Calculated properties

## monoclinic hafnium dioxide, C(O)-Mg(Hf) associate
PBE0 results
metastable (0/-) CTL above the VBM: 4.13 eV
metastable (-/2-) CTL above the VBM: 4.09 eV
metastable (2-/3-) CTL above the VBM: 4.32 eV
metastable (3-/4-) CTL above the VBM: 4.28 eV